First-principles data

formula  space group  system  method  remark  substitution energy [eV]
dititanium carbide  I4_1/amd  P atom occupying a C lattice site, 1 in 8  r2SCAN  -  0.9
kyanite (Al2SiO5)  -  Ru atom occupying an Al lattice site (site 1 of 4), 1 in 8  LAK  doubtful: it includes the strain energy of another functional's geometry  6.5
ordered Ga0.625Al0.375Sb  Cm  Si atom occupying an Al lattice site (site 2 of 3), 1 in 6  r2SCAN+SOC  doubtful: it includes the strain energy of another functional's geometry  1.6
chalcopyrite zinc tin diarsenide  -  Ag atom occupying a Zn lattice site, 1 in 8  r2SCAN+rVV10  -  1.4
WTi2C2Si  P3m1  Mn atom occupying a Ti lattice site (site 3 of 4), 1 in 16  HSE06  doubtful: the cells may differ in a second way, such as a distortion that only some of them made, so their differences needn't come from the stated change  2.5
stannite-type Cu2HgSnSe4  -  Rh atom occupying a Cu lattice site, 1 in 8  TM  doubtful: it includes the strain energy of another functional's geometry  1.4
Mg3ZrCu4  R-3m  Sc atom occupying a Zr lattice site, 1 in 4  r2SCAN+SOC  doubtful: it includes the strain energy of another functional's geometry  -0.2
antimony sulphoiodide  C2/m  As atom occupying a S lattice site, 1 in 12  r2SCAN+D3(BJ)  -  1.7